First-principles data

* orthorhombic SiSeS (Ima2): HSE06 with spin-orbit coupling calculated band gap 3.2 eV
* cubic Mg24Ni7FeO32 (Pm-3m): r2SCAN+U V/N 9 Å^3/atom
* cubic Ca3SbN (Pm-3m), temperature: 300, doping: 20: r2SCAN's bands with HSE06's correction to the gap (with spin-orbit coupling) calculated bandgap including spin-orbit coupling (negative if the bands overlap) 1.00 eV
* K2VS2F (P-3m1): r²SCAN elongation ratio of the Wulff shape 1.066, ECS flatness 1, average surface energy γ_avg of the Wulff particle 0.30 J/m2, nanoparticle formation energy (size 5 nm) -1.804 eV per atom
* Gd8CoAl7O24 (P-1): HSE06 crystal density 7.58 g/cc, ΔE vs. competing phases 2 meV atom⁻¹
* monoclinic Gd2Si2O7 (P21/c), H_{i} center: r²SCAN excess volume of the cell with one added H atom over the pristine cell 5.4 Å^3, change in total magnetization of the cell upon insertion of one H atom 0.11 μB
* triclinic CdBiSb (1 0 -1) surface (P1): RPBE γ_surf 0.1 J/m2
* orthorhombic Ca2TiO4 (Pbam): HSE06 calculated lowest direct bandgap 4.34 eV
* TaFeSi (Pnma): r²SCAN net magnetic moment μ 0.0 μ_B/atom
* antiperovskite Ba3SnO (Pm-3m): r²SCAN crystal density 5.55 g/cc, cohesive energy per atom 4.07 eV per atom, DOS at E_F 0.02 per eV per atom
* InAlN2 (Pmc21): HSE06 calculated lowest direct bandgap 2.51 eV [experiment: Al0.5In0.5N (alloy, wurtzite, P63mc): optical gap = 2.56 eV (film, sputtered on sapphire, degenerate n-type 10^20-10^21 cm-3, Burstein-Moss shifted)]
* triclinic Zr4Mo7TeO32 (0 1 1) surface (P1): r²SCAN γ_surf 0.6 J/m2